{"compound": "MgCd2S2Se", "space_group": "Imm2", "system": "(100) surface, 8.3 Å film", "method": "PBEsol+D3", "EA [eV]": 4.21}
{"compound": "Li3UO4", "space_group": "I4/mmm", "system": "(100) surface, 6.7 Å film", "method": "DFT-HSE06", "magnetic moment per atom [μ_B/atom]": 0.12}
{"compound": "rhombohedral Ni2AuSn4", "space_group": "#166", "system": "neutral native Ni interstitial, supercell of 28 atoms", "method": "DFT (LDA)", "density of states within about 0.4 eV of the Fermi energy [states/eV per atom]": 0.390}
{"compound": "trigonal KLiRhF6 (11-20) surface", "space_group": "#149", "system": "10.5 Å thick", "method": "r²SCAN+D3(BJ)", "maximum spin magnetic moment on a single atom [μ_B]": 0.627}
{"compound": "monoclinic CdHgTe2", "space_group": "#14", "system": "neutral Hg-on-Cd antisite, supercell size: 32 atoms, reference: pure elements", "method": "MACE-MPA-0 (machine-learned potential)", "remark": "doubtful: it includes the strain energy of another functional's geometry", "formation energy [eV]": 0.58}
{"compound": "hexagonal CoNi2InSb (11-20) surface", "space_group": "#187", "system": "4.1 Å thick", "method": "r²SCAN+rVV10", "specific surface energy [J/m2]": 1.40}
{"compound": "CaNbRh2", "system": "(110) film, about 9 Å thick (on the ordered crystal's own axes), with Li for the outermost Ca", "method": "DFT-PBEsol", "workfunction [eV]": 4.11}
{"compound": "hexagonal NiCo2Ge2 (11-20) surface", "space_group": "#187", "system": "7.7 Å thick", "method": "DFT-HSE06", "remark": "not the ground state", "magnetic moment per atom [μ_B/atom]": 0.72}
{"compound": "rhombohedral TaW2Mo2", "space_group": "#166", "method": "DFT-PBEsol", "remark": "without LO-TO splitting", "highest optical phonon frequency at Γ [cm^-1]": 236}
{"compound": "Ba3SrSn2Te6", "space_group": "P1", "method": "DFT-r2SCAN", "remark": "doubtful: the cells may differ in a second way, such as a distortion that only some of them made, so their differences needn't come from the stated change", "average volume per atom [A^3/atom]": 40.5}
{"compound": "Cu10In5B5As2S18", "space_group": "P1", "system": "far pair", "method": "OFR2", "remark": "doubtful: it includes the strain energy of another functional's geometry", "pair binding energy (negative = bound) [eV]": -0.021}
{"compound": "BaZnSe2", "space_group": "Pnma", "system": "(001) surface, 15.2 Å film", "method": "DFT-r2SCAN", "specific surface energy [J/m2]": 0.55}